β-phase ZrF4(100) with a single added ZrF4 unit, ligand transfer F* + AlCl(CH3)2 → CH3* + AlFCl(CH3), which hands CH3 to the added Zr atom (originally bonded to 6 F), lateral cell area of 1.54 nm² by transition-state theory on RPBE//r²SCAN+rVV10 (remark: r2SCAN+rVV10 missed its lab check on barriers; a higher saddle may lie on the way; a lower path may exist; a surface atom is also pulled from its site; the products lie above the transition state) -> log10 of the reaction rate per free site (s⁻¹) from the gas at 1 Torr and 250 °C -9.0, log10 of the reaction rate per free site (s⁻¹) from the gas at 1 Torr and 350 °C -7.9, log10 of the rate constant (s⁻¹) from the adsorbed state at 150 °C -1.1, log10 of the rate constant (s⁻¹) from the adsorbed state at 250 °C 1.2, log10 of the rate constant (s⁻¹) from the adsorbed state at 350 °C 2.7